Calculated properties

At the DFT (r2SCAN) level, hexagonal SnNb₄C₂P in P6̄m2, No. 187 shows a Fermi-level DOS projected onto Nb 4d orbitals (per eV per Nb atom) of 0.67, a Fermi-level DOS projected onto Sn 5s orbitals (per eV per Sn atom) of 0.046, a Fermi-level DOS projected onto Sn 5p orbitals (per eV per Sn atom) of 0.24, a Fermi-level DOS projected onto C 2p orbitals (per eV per C atom) of 0.098 and a Fermi-level DOS projected onto P 3p orbitals (per eV per P atom) of 0.097.
According to DFT (r2SCAN), hexagonal Sn₂MnTa₆ in P6̄2m, No. 189 has a Fermi-level DOS projected onto Ta 5d orbitals (per eV per Ta atom) of 0.66, a Fermi-level DOS projected onto Mn 3d orbitals (per eV per Mn atom) of 0.70, a Fermi-level DOS projected onto Sn 5s orbitals (per eV per Sn atom) of 0.009 and a Fermi-level DOS projected onto Sn 5p orbitals (per eV per Sn atom) of 0.084.